Simulation summary

GaIn2P2As (space group P-3m1, No. 164), neutral In_P, 24-atom cell, from the pure elements by DFT-HSE06 (remark: doubtful: it includes the strain energy of another functional's geometry) => defect formation enthalpy ΔHf 0.30 eV
Ba6Sr2Pd intermetallic (space group Fm-3m, No. 225), (1 1 1)-oriented surface, 14.4 Å film by HISS => theoretical bandgap 0.00 eV
Ti3IrCo2 (space group P-3m1), (10-10) surface, 3.7 Å film by vdW-DF-cx (remark: doubtful: it includes the strain energy of another functional's geometry) => surface energy γ 2.76 J/m^2
dicobalt boride (space group I4/mcm, No. 140), Ir_Co, 1 in 16 by BEEF-vdW => electronic DOS in a window of about ±0.4 eV centered on the Fermi energy 0.990 states/eV per atom, degree of spin polarisation around EF -47.71 %, net μ_spin per cell 14.43 μ_B, largest single-site spin moment (m_max) 1.201 μ_B
Sc2AgGa2 (space group C2/m), (010) surface, 6.3 Å film by DFT-HSE06 => work function Φ 4.02 eV
calcium platinum zinc silicide CaPt2ZnSi (space group P4/nmm, No. 129) by SOGGA => electronic DOS in a window of about ±0.4 eV centered on the Fermi energy 0.470 states/eV per atom
Ir3Rh5 (space group P4/mmm), (110) surface, 5.7 Å film by DFT-r2SCAN => surface energy γ 2.83 J/m^2
Li2BaGeO4 (space group I-42m) by DFT-HSE06 => theoretical smallest direct gap 5.723 eV
nickel gallium telluride Ni3GaTe2, two-dimensional (2D) nanosheet by rev-vdW-DF2 => electronic DOS in a window of about ±0.4 eV centered on the Fermi energy 0.627 states/eV per atom
GeSi2N4 (space group P21/m, No. 11), In_Si (site 1 of 2), 1 in 8 by DFT-HSE06 => theoretical largest energy gap near the Fermi level 3.874 eV, net μ_spin per cell 1 μ_B, largest single-site spin moment (m_max) 0.270 μ_B
Nb5Ge (space group Cmmm) by DFT-r2SCAN => average volume per atom 17.4 Å³ per atom
manganese copper tin sulfide MnCuSn2S6 (space group Pm, No. 6) by vdW-DF => electronic DOS in a window of about ±0.4 eV centered on the Fermi energy 0.278 states/eV per atom, degree of spin polarisation around EF 14.74 %, largest single-site spin moment (m_max) 3.923 μ_B